Computed values

Sc4YN5 (space group No. 166)
functional: r2SCAN
volume: 12 A^3/atom